crystal, space group, system, functional, result
"iron(II,III) oxide", I41/amd, "Ir substituting for Fe (6-fold site), sublattice concentration 1/12", r2SCAN, cell length a 5.981 Å; cell parameter along the c axis 8.475 Å; mean distance between the dopant and its 6 nearest neighbours 2.053 Å; lattice volume change on a per-atom basis 0.478 %
CsMgBi, P4/nmm, -, r2SCAN, me* 0.12 m_e